Computed values

We ran rev-vdW-DF2 on W3MoS8 (Pmm2) (+1.6% biaxial strain in the (010) plane) and found that its hole conductivity effective mass (directional harmonic mean) is 0.594 m0.
We ran PBE on TaCrC2 (P-6m2) (at 10 GPa) and found that its D(E) averaged from about 0.2 eV below to about 0.2 eV above EF is 0.646 states/eV per atom and its average Fermi velocity is 3.660 10⁵ m/s.
When Mg3ZnO4 (C2/m, No. 12) is calculated with SevenNet-l3i5+D3(BJ) (machine-learned potential), the cell volume per atom is 9.5 A^3/atom.
We ran PBEsol on Zn3Ag3AsP2 (P-6, No. 174) and found that its cell volume per atom is 16.7 A^3/atom.
We ran PBEsol on KAg2I3 (Cmcm, No. 63) and found that its calculated electronic band gap is 2.03 eV.
When NiPtS2 (P-3m1, No. 164) is calculated with PBEsol, the unit-cell parameter a is 3.556 Å, the c-axis lattice parameter is 5.280 Å, the D_calc is 9.129 g/cm^3 and the average nearest-neighbor distance ⟨dNN⟩ is 2.417 Å.
When NaFeNb2O6 (P4/mmm, No. 123) (at 2.5 GPa) is calculated with r2SCAN, the magnetization M is 0.32 μB/atom.
When InCu2 (P-3m1, No. 164) (on the lattice of AgCu2) is calculated with LDA (remark: doubtful), the average Fermi velocity is 9.343 10⁵ m/s.